Computed values

## In2O3 in the amorphous phase, O atom (bonded to 4 In; 3.49 Å from the defect) at interstitial H (charge -1; as H on metal; nearest metals In at 1.9 Å, In at 2.8 Å, In at 2.8 Å, In at 3.1 Å and In at 3.5 Å)
HSE06 on r2SCAN geometries results
remark: such values missed their lab check; a learned potential made the glass; usually not the lowest form at this charge
¹⁷O NMR quadrupolar coupling parameter C_Q: 2.44 MHz

## an O vacancy with added H near the interface of orthorhombic HfO2(100) on amorphous SiO2, 0.3 Å into the orthorhombic HfO2 from interface 1
DFT-HSE06 results
remark: one site in one model; a metastable level; the passivant doesn't stay bonded at the defect; its depth differs with its charge; this method missed its lab check
trap level Et(+3/+2) referenced to EV of orthorhombic HfO2: 5.02 eV
trap level Et(+2/+1) referenced to EV of orthorhombic HfO2: 1.81 eV
trap level Et(+1/0) referenced to EV of orthorhombic HfO2: 4.94 eV

## Cu(100), with half a layer of Cl in fourfold hollows (c(2×2)), recoil ejection of Cu from the surface, kick along the outward normal to the Cu atom, which has 8 Cu-Cu and 2 Cu-Cl bonds to the surface and lies 1.66 Å below the highest atom, 1.01 nm² cell at 0 K, one trajectory after a recoil of 6.634 eV, the departing fragment being the kicked atoms with any ligands that hung on them, less any that have broken away
r2SCAN molecular dynamics results
Δz of the departing fragment at 13.2 fs: 0.58 Å
Δz of the departing fragment at 24.2 fs: 1.03 Å
Δz of the departing fragment at 38.9 fs: 1.56 Å
Δz of the departing fragment at 51.82 fs: 2.01 Å
Δz of the departing fragment at 68.02 fs: 2.55 Å
Δz of the departing fragment at 85.64 fs: 3.08 Å

## Ta adatom on Re(0001)
transition-state theory on RPBE results
remark: the same calculation in r2SCAN+rVV10 missed its lab check on barriers; the prefactor is assumed, and may be tenfold off
hopping rate per path in the easiest direction at 25 °C: 6.9e+08 s⁻¹
hopping rate per path in the easiest direction at 100 °C: 5.4e+09 s⁻¹
hopping rate per path in the easiest direction at 250 °C: 6.1e+10 s⁻¹
hopping rate per path in the easiest direction at 400 °C: 2.5e+11 s⁻¹

## wurtzite AlN (P63mc), Pt on Al's site, charge +2, spin 1/2, about Cs symmetry, nucleus: Al with 4 N at 1.87 to 1.96 Å, 3.25 Å from the atom with the most spin, mean of 2 alike
DFT-HSE06 results
quadrupole coupling constant CQ(²⁷Al): 5.77 MHz
η_EFG: 0.48
site spin magnetisation (Voronoi-cell integration): 0.002 electrons
atomic s spin population ρs (PAW sphere): 0.001 electrons
p-orbital spin population in the atom's PAW sphere: 0.001 electrons

## aqueous-phase conversion of [Mn(C4H5O6)(H2O)4]⁺ to [Mn(C4H4O6)(H2O)3] with release of H2O and H⁺, ligand, in any protonation state: L-tartrate
ωB97M-V/SMD//B3LYP-D4 with 12 explicit outer waters results
remark: this method missed its lab check; the method's mean absolute error on like measurements is 1.6 log units
acid dissociation exponent at 25 °C: 5.6
standard molar Gibbs energy of reaction at 25 °C: 31.8 kJ/mol

## surface of dried amorphous SiO2, with exposed Si atoms under strain and 1.4 free OH per square nanometre, N atom (in C9H17N2Zr; bonded to 2 C and Zr; N-C 1.44 to 1.46 Å, N-Zr 2.05 Å) of reacted ZrCp(NMe2)3 (split into C9H17N2Zr (on O) and C2H6N (on Si)), coverage 0.69 per nm²
HSE06 ΔSCF on r2SCAN+rVV10 geometries results
remark: not checked against measurements; one small patch, and a learned potential made the glass; the surface is metastable, as it has a lower form; other products may be lower
shift in N 1s binding energy from N bonded to 2 C and Zr in gas-phase ZrCp(NMe2)3 (mean over 3 atoms): 0.42 eV

## H_i defect in amorphous In-Al oxide, cation ratio In:Al = 2:1, charge -1, as a hydroxyl whose O is bonded to In at 2.10 Å, In at 2.25 Å, with the next O 1.73 Å from H
DFT-r2SCAN results
remark: a learned potential made the glass; this method's wavenumbers just missed their lab check
O-H stretching mode frequency (harmonic): 3268 cm-1
bond length d(O-H): 0.987 Å
Bader charge on H: 0.60 e

## hydroxylated rutile SnO2(110), with 4.7 terminal OH and 4.7 bridging OH per nm², ordered monolayer of the silanetriol C6H8O3Si (O-H* + R-Si(OH)3 → O-Si(OH)2R* + H2O, R = phenyl), 3.11 molecules per nm², 2 per cell
BEEF-vdW on rev-vdW-DF2 geometries results
remark: this kind of calculation missed its lab check; sensitive to the slab's thickness; such changes were mostly too negative; the silanes aren't cross-linked; includes a rearrangement of the surface
ΔWF upon coating (vacuum-level offset, band bending not included): 0.33 eV

## Ge (Fd-3m, no. 227), ordered alloy with Sn on 1 of 16 Ge sites, neutral Ge15Sn cell of symmetry F-43m, in shear on (111) along [11-2], other stresses relaxed
RPBE results
true shear stress τ at γ = 1.4%: 0.46 GPa
true shear stress τ at γ = 3.5%: 1.11 GPa
true shear stress τ at γ = 7%: 2.12 GPa
true shear stress τ at γ = 10.5%: 3.00 GPa
true shear stress τ at γ = 14%: 3.72 GPa
true shear stress τ at γ = 17.5%: 4.23 GPa

## hexagonal La2O3, carbon incorporated on the oxygen sublattice (C_O), net spin 0 μB at charge +6 and 1 μB at charge +5, in a metastable form at charge +5
DD-r2SCAN results
remark: it has rearranged away from the named sites; one charge is never the lowest (negative U); an unsure charge correction; the host also self-traps holes; such values missed their lab check
vertical transition energy for radiative hole capture, initial charge state +5: 2.33 eV
E_opt (vertical), hole photoionization to the valence band from charge +6: 4.69 eV

## α-Al2O3, manganese incorporated on the aluminum sublattice (Mn_Al), charge +1, spin 3/2, about C3 symmetry, nucleus: O with 3 Al at 1.88 to 2.02 Å and 1 Mn at 1.92 Å, 1.92 Å from the atom with the most spin, mean of 3 alike
DD-PBE0 on HSE06 geometries results
¹⁷O A_iso: 0.61 MHz
uniaxial hyperfine constant b of the oxygen-17 nucleus (A∥ = a + 2b): 2.82 MHz
site spin magnetisation (Voronoi-cell integration): -0.019 electrons

## bond-breaking step that turns adsorbed SiF3 into adsorbed SiF2 plus fluorine adatom on Co/Si-terminated CoSi2(110)
RPBE//rev-vdW-DF2 results
intrinsic activation energy of the surface step, from the adsorbed reactant: 0.56 eV

## clean AlAs(110) surface, reaction As(CH3)3(g) → As(CH3)2* + CH3* (dissociative adsorption; As(CH3)2 goes to the As atom and CH3 to the Al atom) at two bonded surface atoms (bare Al and bare As), 1.36 nm² cell
rev-vdW-DF2//r2SCAN+rVV10 results
remark: r2SCAN+rVV10 missed its lab check on barriers
activation energy from the adsorbed state: 1.85 eV
E(TS) − E(separated reactants): 0.66 eV
reverse activation barrier Ea,r: 1.70 eV

## zinc-blende GaAs (F-43m), S on As's site next to a vacancy of Ga, net spin 2 μB at charge 0 and 1 μB at charge -1
DD-r2SCAN results
remark: the spin is unsure; from an extrapolated curve; such values missed their lab check
energy released on relaxing charge state 0 from the equilibrium geometry of charge state -1 to its own: 0.12 eV
dimensionless Huang–Rhys coupling constant S for the defect relaxing in charge state 0 from its charge -1 geometry: 10

## amorphous In-Ga-Zn oxide (In:Ga:Zn = 1:1:4), In atom (bonded to 4 O; 3.51 Å from the defect) at an O vacancy (charge 0; the missing O was bonded to 1 In, 1 Ga and 2 Zn; nearest metals Ga at 1.6 Å, Zn at 1.7 Å, In at 2.1 Å, Zn at 2.6 Å and Ga at 3.3 Å)
DFT-r2SCAN results
remark: such values missed their lab check, which had only other elements; a learned potential made the glass
¹¹⁵In quadrupolar coupling constant C_Q: -188 MHz
quadrupolar asymmetry: 0.67

## single F dopant replacing a host atom 0.3 Å under the Ru(10-11) surface, F relaxes off the site
rev-vdW-DF2 results
remark: this method missed its lab check on pure metals
formation energy of substitutional F on the Ru site relative to HF(g) − 1/2 H2(g) and Ru(s): 0.52 eV
E_segr from a like site at 4.4 Å depth to this site (negative if exothermic): -3.94 eV

## W at the Cu(111)/C-terminated 3C-SiC(-1-1-1) coincidence interface, most stable site, one solute atom per 0.72 nm², matched at 13:9 surface cells, rotated by 13.9°, SiC strained by -1.4% and -1.4%
DFT-r2SCAN results
remark: an idealized interface, with no sites tried inside the SiC
distance from the W solute to the nearest C atom: 2.21 Å
distance from the W solute to the nearest Cu atom: 2.52 Å
distance from the W solute to the nearest Si atom: 2.73 Å
Bader charge of solute W: 1.12 e
atomic magnetic moment of the W solute, Hirshfeld partitioning: 0.21 μB
atomic volume of the W solute (Voronoi): 11.5 Å³

## GeTe (R3m), polar rhombohedral structure, in uniaxial strain normal to (11-20), lateral lattice held
DFT-r2SCAN results
remark: past the first instability in r2SCAN
smallest Christoffel matrix eigenvalue ρv² over all directions at 6% tensile strain: -8.8 GPa
smallest Christoffel matrix eigenvalue ρv² over all directions at 12% tensile strain: -80.0 GPa
smallest Christoffel matrix eigenvalue ρv² over all directions at 21% tensile strain: -84.3 GPa

## fifth transition state in the aqueous cleavage of the Si-N bond of Si(NH2)2(OH)-NHSiH3 (a cluster model of silicon nitride) by H3PO4, 6 further explicit waters, etchant at 1 mol/L, associative path; at this point: 2 H transfers
ωB97M-V/SMD//B3LYP-D4 results
Si–N(leaving group) Wiberg bond index: 0.58
q_IAO(central Si): 1.74 e
partial charge on the leaving nitrogen from intrinsic atomic orbital analysis: -1.10 e

## YAG (Y3Al5O12) (Ia-3d, no. 230), sodium incorporated on the yttrium sublattice (Na_Y)
DD-RSH-CAM results
remark: a further charge may be stable
most positive stable charge: 2 e

## intermediate in the aqueous cleavage of the Si-C bond of Si(OH)3-CH3 (a cluster model of a low-k organosilicate) by F⁻, 2 further explicit waters, etchant at 1 mol/L, associative path; at this point: adduct
ωB97M-V/SMD//B3LYP-D4 results
Si–C(leaving group) Wiberg bond index: 0.75
q_IAO(central Si): 1.82 e
partial charge on the leaving carbon from intrinsic atomic orbital analysis: -0.93 e
Wiberg bond index of the newly formed Si–F bond: 0.43

## OH-terminated β-Ga2O3(010) with 5.8 terminal and 5.8 bridging hydroxyls per nm², C atom (in C2H5Ga; bonded to 2 H, C and Ga) of the adsorbed product of the step O-H* + O-GaEt2* → (O)2GaEt* + C2H6 (earlier: GaEt3 binds at O-H and loses Et as C2H6), coverage 0.73 per nm²
HSE06 ΔSCF on r2SCAN+rVV10 geometries results
remark: its lab check passed, but had no case like this; the product may have lower forms
C 1s BE (vs. E_vac of the adsorbate-free surface, one-point calibration to experiment): 288.64 eV

## a-InGaZnO (In:Ga:Zn = 5:1:6), O atom (neighbours Zn at 1.90 Å (which has 3 O), Zn at 2.00 Å (4 O), In at 2.05 Å (4 O); 2.77 Å from the defect) at an O vacancy with one H 2.7 Å away (charge 0; as H on metal; the missing O was bonded to 1 In and 3 Zn; the metals nearest to the vacant site are Zn at 1.9 Å, Zn at 2.0 Å, In at 2.2 Å, Zn at 2.2 Å and Zn at 3.1 Å)
DFT-r2SCAN results
remark: not checked against measurements; a learned potential made the glass; it may ionize in a larger cell; this form is never the stable one in HSE06
isotropic hyperfine interaction constant of the ¹⁷O nucleus: -57.8 MHz
¹⁷O hyperfine coupling Axx (smallest-magnitude principal value): -53.7 MHz
principal ¹⁷O hyperfine coupling constant of intermediate magnitude: -54.6 MHz
largest-magnitude principal value of the ¹⁷O hyperfine tensor: -65.1 MHz